Computed values

trigonal SrNiTeO6 in P312, no. 149 by DD-RSH-CAM with spin-orbit coupling => computed excess of the least direct gap over the band gap by DD-RSH-CAM 0.13 eV